DFT results

r²SCAN predicts that the 193Ir Mössbauer spectrum of Ti$_{3}$WIr$_{2}$ (space group Cmmm, #65) has a quadrupole splitting ΔE$_{Q}$ of Ir of 2.69 mm/s, an EFG tensor eigenvalue V$_{zz}$ for Ir of 17.4 ×10²¹ V/m² and an iridium electric field gradient (EFG) asymmetry parameter of 0.08.

r²SCAN gives the 197Au Mössbauer spectrum of Sc$_{4}$PdPt$_{2}$Au (space group R$\bar{3}$m, #166) a quadrupole splitting ΔE$_{Q}$ of Au of -0.01 mm/s.

r²SCAN predicts that the 193Ir Mössbauer spectrum of Ta$_{2}$IrAu (space group P4/mmm, #123) has a quadrupole splitting ΔE$_{Q}$ of Ir of -1.09 mm/s, an EFG tensor eigenvalue V$_{zz}$ for Ir of -7.08 ×10²¹ V/m² and an iridium electric field gradient (EFG) asymmetry parameter of 0.00.

r²SCAN gives Au-197 Moessbauer spectrometry of Ca₃AuN (space group Pnma) a quadrupole splitting ΔE$_{Q}$ of Au of 0.37 mm/s, an EFG tensor eigenvalue V$_{zz}$ for Au of 3.11 ×10²¹ V/m² and a gold electric field gradient (EFG) asymmetry parameter of 0.86.

r²SCAN gives the 193Ir Mössbauer spectrum of Zr$_{7}$Ir$_{2}$Te$_{2}$ (space group Imm2, #44) a quadrupole splitting ΔE$_{Q}$ of Ir of 4.99 mm/s, an EFG tensor eigenvalue V$_{zz}$ for Ir of 31.4 ×10²¹ V/m² and an iridium electric field gradient (EFG) asymmetry parameter of 0.42.

r²SCAN+rVV10 gives the 197Au Mössbauer spectrum of HgAu2Cl8 (space group C2/c) a quadrupole splitting ΔE$_{Q}$ of Au of -0.38 mm/s, an EFG tensor eigenvalue V$_{zz}$ for Au of -3.22 ×10²¹ V/m² and a gold electric field gradient (EFG) asymmetry parameter of 0.90.

r²SCAN gives the 193Ir Mössbauer spectrum of IrPdZnSn (space group I-4m2) a quadrupole splitting ΔE$_{Q}$ of Ir of 1.36 mm/s, an EFG tensor eigenvalue V$_{zz}$ for Ir of 8.85 ×10²¹ V/m² and an iridium electric field gradient (EFG) asymmetry parameter of 0.00.

r²SCAN predicts that the 197Au Mössbauer spectrum of BaPtAuAs$_{2}$ (space group P4/nmm, #129) has a quadrupole splitting ΔE$_{Q}$ of Au of -0.24 mm/s, an EFG tensor eigenvalue V$_{zz}$ for Au of -2.26 ×10²¹ V/m² and a gold electric field gradient (EFG) asymmetry parameter of 0.00.

r²SCAN+rVV10 gives Au-197 Moessbauer spectrometry of FrAuO₂ (space group Cmcm) a quadrupole splitting ΔE$_{Q}$ of Au of -1.67 mm/s, an EFG tensor eigenvalue V$_{zz}$ for Au of -14.6 ×10²¹ V/m² and a gold electric field gradient (EFG) asymmetry parameter of 0.72.

r²SCAN predicts that the 197Au Mössbauer spectrum of Sc2Rh5AuB2 (space group P4/mbm) has a quadrupole splitting ΔE$_{Q}$ of Au of 0.40 mm/s, an EFG tensor eigenvalue V$_{zz}$ for Au of 3.82 ×10²¹ V/m² and a gold electric field gradient (EFG) asymmetry parameter of 0.00.

r²SCAN gives the 193Ir Mössbauer spectrum of W$_{2}$RuIr (space group Pmma, #51) a quadrupole splitting ΔE$_{Q}$ of Ir of -0.26 mm/s, an EFG tensor eigenvalue V$_{zz}$ for Ir of -1.67 ×10²¹ V/m² and an iridium electric field gradient (EFG) asymmetry parameter of 0.31.

r²SCAN predicts that the 197Au Mössbauer spectrum of UAu$_{2}$Al (space group Pnma, #62) has a quadrupole splitting ΔE$_{Q}$ of Au of -1.68 mm/s, an EFG tensor eigenvalue V$_{zz}$ for Au of -15.4 ×10²¹ V/m² and a gold electric field gradient (EFG) asymmetry parameter of 0.40.

r²SCAN predicts that the 197Au Mössbauer spectrum of Ca$_{4}$Ag$_{2}$AuZn (space group R$\bar{3}$m, #166) has a quadrupole splitting ΔE$_{Q}$ of Au of 0.19 mm/s, an EFG tensor eigenvalue V$_{zz}$ for Au of 1.80 ×10²¹ V/m² and a gold electric field gradient (EFG) asymmetry parameter of 0.00.

r²SCAN gives the 197Au Mössbauer spectrum of Ca$_{2}$AuGe (space group P4/mmm, #123) a quadrupole splitting ΔE$_{Q}$ of Au of -0.45 mm/s, an EFG tensor eigenvalue V$_{zz}$ for Au of -4.23 ×10²¹ V/m² and a gold electric field gradient (EFG) asymmetry parameter of 0.00.

r²SCAN predicts that the 193Ir Mössbauer spectrum of Sc$_{2}$CoIr (space group P4/mmm, #123) has a quadrupole splitting ΔE$_{Q}$ of Ir of -0.08 mm/s, an EFG tensor eigenvalue V$_{zz}$ for Ir of -0.49 ×10²¹ V/m² and an iridium electric field gradient (EFG) asymmetry parameter of 0.00.

r²SCAN gives the 193Ir Mössbauer spectrum of Mo2Ni6Ir (space group Fmmm) a quadrupole splitting ΔE$_{Q}$ of Ir of -0.27 mm/s, an EFG tensor eigenvalue V$_{zz}$ for Ir of -1.72 ×10²¹ V/m² and an iridium electric field gradient (EFG) asymmetry parameter of 0.25.

r²SCAN predicts that the 197Au Mössbauer spectrum of Sr$_{3}$Au$_{2}$Sn$_{3}$ (space group Cmcm, #63) has a quadrupole splitting ΔE$_{Q}$ of Au of 2.02 mm/s, an EFG tensor eigenvalue V$_{zz}$ for Au of 18.8 ×10²¹ V/m² and a gold electric field gradient (EFG) asymmetry parameter of 0.26.

r²SCAN gives Au-197 Moessbauer spectrometry of V₃AuN (space group Imma) a quadrupole splitting ΔE$_{Q}$ of Au of -1.26 mm/s, an EFG tensor eigenvalue V$_{zz}$ for Au of -11.8 ×10²¹ V/m² and a gold electric field gradient (EFG) asymmetry parameter of 0.16.

r²SCAN predicts that the 197Au Mössbauer spectrum of Ti₂AuN MAX phase has a quadrupole splitting ΔE$_{Q}$ of Au of -3.92 mm/s, an EFG tensor eigenvalue V$_{zz}$ for Au of -37.0 ×10²¹ V/m² and a gold electric field gradient (EFG) asymmetry parameter of 0.00.

r²SCAN+rVV10 gives the 197Au Mössbauer spectrum of FrAuNpSe$_{3}$ (space group Cmcm, #63) a quadrupole splitting ΔE$_{Q}$ of Au of -1.00 mm/s, an EFG tensor eigenvalue V$_{zz}$ for Au of -9.46 ×10²¹ V/m² and a gold electric field gradient (EFG) asymmetry parameter of 0.05.

r²SCAN gives the 193Ir Mössbauer spectrum of AuSnIrS$_{3}$ (space group Cmcm, #63) a quadrupole splitting ΔE$_{Q}$ of Ir of -1.71 mm/s, an EFG tensor eigenvalue V$_{zz}$ for Ir of -9.70 ×10²¹ V/m² and an iridium electric field gradient (EFG) asymmetry parameter of 0.96.

r²SCAN gives the 197Au Mössbauer spectrum of LaAuAl (space group Pnma, #62) a quadrupole splitting ΔE$_{Q}$ of Au of 1.00 mm/s, an EFG tensor eigenvalue V$_{zz}$ for Au of 8.72 ×10²¹ V/m² and a gold electric field gradient (EFG) asymmetry parameter of 0.70.

r²SCAN predicts that the 197Au Mössbauer spectrum of CaLa$_{2}$Au (space group P4mm, #99) has a quadrupole splitting ΔE$_{Q}$ of Au of -0.95 mm/s, an EFG tensor eigenvalue V$_{zz}$ for Au of -8.92 ×10²¹ V/m² and a gold electric field gradient (EFG) asymmetry parameter of 0.00.

r²SCAN predicts that the 193Ir Mössbauer spectrum of Ca$_{3}$Ir$_{2}$Si$_{3}$ (space group Cmcm, #63) has a quadrupole splitting ΔE$_{Q}$ of Ir of 2.52 mm/s, an EFG tensor eigenvalue V$_{zz}$ for Ir of 16.3 ×10²¹ V/m² and an iridium electric field gradient (EFG) asymmetry parameter of 0.04.